DFT results

NaHg2InTe4 (I-4, #82) (temperature: 600, bands: hse06, carriers: holes, doping: 19) was studied in AMSET without the carriers' screening of phonons (r²SCAN's bands fitted to HSE06's, with spin-orbit coupling), where its p-type carrier mobility at 600 K computed with AMSET equals 12 cm2/V·s, its μh (AMSET, 600 K, second-best axis) equals 12 cm2/V·s, its fraction of hole scattering due to polar phonons in the pure crystal at 600 K equals 97 %, its 1/τ_POP (holes, pure crystal, 600 K) equals 193.3 per ps, its hole mobility at p = 10¹⁹ cm⁻³ and 600 K (AMSET) equals 12 cm2/V·s and its AMSET-predicted p-type electrical conductivity at a carrier density of 10¹⁹ cm⁻³ and T = 600 K equals 19 S/cm.
galena (PbS) (Fm-3m) was studied in r2SCAN, where its optical permittivity ε_opt equals 13.96, its lowest optical phonon frequency at Γ equals 41 cm⁻¹ and its maximum zone-center phonon frequency with LO-TO splitting equals 221 cm⁻¹. As measured, PbS (Fm-3m) has an electronic permittivity of 17 (cubic).
CuHg (Pm-3m, #221) was studied in r²SCAN+rVV10, where its a-axis plasma frequency equals 9.30 eV, its plasma frequency along the b axis equals 9.30 eV, its intraband plasma frequency for c-axis polarisation equals 9.30 eV and its ωp (maximum over directions) equals 9.30 eV.
SeOClF (Pca2_1, #29) was studied in at 0 K, r²SCAN+D4, where its largest linear electro-optic coefficient at constant strain equals 13.20 pm/V, its largest n³r at constant strain equals 68.2 pm/V and its n³r^S/ε in the optimum orientation (ε ∥ applied field) equals 13.87 pm/V.